Computed values

| compound | system | method | remark | TS energy relative to separated reactants [eV] | activation barrier from the adsorbed state [eV] | change in transition-state energy on inhibition, inhibited minus uninhibited, most favourable site on each surface [eV] |
|---|---|---|---|---|---|---|
| methylated a-SiO2 representing SiOCH, with surface densities of 2.8 nm⁻² for Si-CH3 and 1.4 nm⁻² for OH | reaction Ru(tmm)(CO)3 → Ru(tmm)(CO)2* + CO (Ru(tmm)(CO)3 = tricarbonyl(trimethylenemethane)ruthenium) at a full inhibitor layer of bis(dimethylamino)dimethylsilane (bound by SiMe2(NMe2)2 + H* → SiC4H12N* + C2H7N; 0.7 per nm²), simulation cell cross-section 1.45 nm² | optB88-vdW//r2SCAN+rVV10 | not checked against measurements; from a constrained structure, not a true saddle; one patch of a glass that a learned potential made; the constraint may raise the top; the slab may have a lower form | 1.82 | 2.62 | 0.87 |